{"formula": "Tl2NiCrF6", "sg": "I4/mmm", "xc": "r2SCAN+U", "magnetic moment [μB per atom]": 0.00}
{"formula": "HfNb2Al", "sg": "P21/m", "xc": "DFT-r2SCAN", "mean Bader charge on hafnium atoms [e]": 1.04, "mean Bader charge on niobium atoms [e]": -0.02, "mean Bader charge on aluminum atoms [e]": -0.99}
{"formula": "LaScPt2Zn2", "sg": "P-3m1", "xc": "DFT-r2SCAN", "formation energy from the elements [eV per atom]": -0.96}
{"formula": "Ti5Ta2Al2", "sg": "C2/m", "xc": "DFT-r2SCAN", "DOS at the Fermi level (SOC included) [per eV per atom]": 0.76, "binding energy per atom relative to free atoms (SOC included) [eV per atom]": 5.23}